NaCl-type ThAs by PBEsol, fully quasi-harmonic => mean linear thermal expansion coefficient at room temperature (full QHA, PBEsol) 7.0 ×10⁻⁶ K⁻¹
cubic ordered In0.25Al0.75 (No. 221) by PBEsol, fully quasi-harmonic => mean linear thermal expansion coefficient at room temperature (full QHA, PBEsol) 35.0 ×10⁻⁶ K⁻¹
NaCl-type SnSb by PBEsol, fully quasi-harmonic => mean linear thermal expansion coefficient at room temperature (full QHA, PBEsol) 18.8 ×10⁻⁶ K⁻¹; vs experiment: SnSb (phase not stated): linear thermal expansion coefficient = 15.8 10⁻⁶/K (298 K)